compound & symmetry & method & magnetic moment [μB/atom] \\
\hline
tetragonal InMn & P4/mmm & AM05 & 1.5 \\